Computed values

r2SCAN + T-matrix and Boltzmann transport gives a vacancy on Si's site in 4H-SiC [P63mc] (4H polytype, quasi-cubic (k) Si site, charge +2, no free-carrier scattering, 1e20 defects/cm³) (remark: this method missed its lab check on dopants that give free carriers; the defect's scattering is probably a little low; the change in the bonds probably reaches beyond the atoms calculated; rough, as its electronic state depends on the k-points; a lower structure may have been missed; this charge state may not be the stable one; sensitive to a small gap between the defect's levels) a κ_L (⊥ c, 300 K) of 149 W/m·K and a lattice thermal conductivity along the c axis at 300 K of 134 W/m·K.
HSE06 (partly with r2SCAN force constants) + T-matrix and Boltzmann transport gives Ta on In's site in ZnInGaO4 [R3m] (ordered model, charge +2, no free-carrier scattering, 1e20 defects/cm³, averaged over directions) (remark: the same calculation in r2SCAN missed its lab check on dopants that give free carriers; the defect's scattering is probably a little low; the real, disordered material conducts heat much less well) a lattice thermal conductivity κ_L at 300 K including only the force-constant perturbation of the defect of 21.5 W/m·K.
HSE06 (partly with r2SCAN force constants) + T-matrix and Boltzmann transport gives N_O in corundum (alumina) (defect charge +5, off-center N resembling an interstitial next to a vacancy, scattering by free carriers excluded, mean over crystal directions) (remark: the same calculation in r2SCAN missed its lab check on dopants that give free carriers; the defect's scattering is probably a little low) a κ_L at 300 K with 1 × 10¹⁷ defects/cm³ of 37.3 W/m·K, a lattice thermal conductivity (LTC) with 1 × 10^18 defects/cm^3 at T = 300 K of 37.0 W/m·K, a lattice thermal conductivity κ_l (300 K, 1e19 defects/cm³) of 34.8 W/m·K, a κ_L at 300 K with 1 × 10²⁰ defects/cm³ of 24.2 W/m·K and a κ_L at 300 K with 1 × 10²¹ defects/cm³ of 11.4 W/m·K.
PBEsol (partly with r2SCAN force constants) + T-matrix and Boltzmann transport gives Ru_Al in AlN (aluminum nitride) (defect charge +1, conc. 1E20 cm-3, w/o free-carrier scattering, directional avg.) (remark: the same calculation in r2SCAN missed its lab check on dopants that give free carriers; the defect's scattering is probably a little low; from a small supercell, whose images affect the defect strongly) a lattice thermal conductivity κ_L at 300 K including only the force-constant perturbation of the defect of 188 W/m·K.